r2SCAN+U predicts that orthorhombic Cu2O4Sr (#69) has a total magnetic moment per atom of 0.0 μB per atom.
r2SCAN+rVV10 predicts that orthorhombic HNa2 (#72) has a total magnetic moment per atom of 0.0 μB per atom.
r2SCAN+rVV10 predicts that cubic Al2LiSc (#225) has a total magnetic moment per atom of 0.0 μB per atom.
r2SCAN+U+rVV10 gives tetragonal CoKO2 (#122) a total magnetic moment per atom of 0.0 μB per atom.
r2SCAN meta-GGA gives PaC2 (I4/mmm) a total magnetic moment per atom of 0.0 μB per atom.
r2SCAN+U predicts that monoclinic AgCu4Na3O8 (#12) has a total magnetic moment per atom of 0.0 μB per atom.
r2SCAN+rVV10 gives rhombohedral CuPtRhSn2Zr2 (#160) a total magnetic moment per atom of 0.0 μB per atom.
r2SCAN meta-GGA gives tetragonal LiLuMo2O8 (#82) a total magnetic moment per atom of 0.0 μB per atom.
r2SCAN meta-GGA gives 9R lithium metal (#166) a total magnetic moment per atom of 0.0 μB per atom.
r2SCAN meta-GGA predicts that orthorhombic GeKO5Ta (#33) has a total magnetic moment per atom of 0.0 μB per atom.
r2SCAN meta-GGA predicts that RuAs (Pnma) has a total magnetic moment per atom of 0.0 μB per atom.
r2SCAN+U predicts that tetragonal CdIn8Mn3O16 (#115) (remark: the magnetic order is undecided) has a total magnetic moment per atom of 0.2 μB per atom.